OsOBrCl in Imm2 was studied in r2SCAN+rVV10, where its quadrupole coupling size (Br) equals 343 MHz, its highest NQR line (Br) equals 174 MHz, its field gradient Vzz (Cl) equals -19.2 ×10²¹ V/m², its field gradient's asymmetry (Cl) equals 0.55, its quadrupole coupling size (Cl) equals 37.9 MHz and its highest NQR line (Cl) equals 19.9 MHz. Within r²SCAN, the titanium manganese carbide Ti2Mn2C3 in C2/m, No. 12 is found to have a quadrupole coupling size (Mn) of 33.4 MHz and a highest NQR line (Mn) of 10.0 MHz. Within r²SCAN, intermetallic La6CoRuSn2 in I4/mmm, No. 139 is found to have a quadrupole coupling size (Ru) of 14.8 MHz, a highest NQR line (Ru) of 4.45 MHz, a field gradient Vzz (Sn) of -0.62 ×10²¹ V/m² and a field gradient's asymmetry (Sn) of 0.00. the magnesium indium vanadium sulfide Mg2In3VS8 in R-3m, No. 166 was studied in r²SCAN, where its quadrupole coupling size (In) equals 57.4 MHz, its highest NQR line (In) equals 9.50 MHz, its field gradient Vzz (V) equals 6.79 ×10²¹ V/m², its field gradient's asymmetry (V) equals 0.95, its quadrupole coupling size (V) equals 8.54 MHz and its highest NQR line (V) equals 1.65 MHz.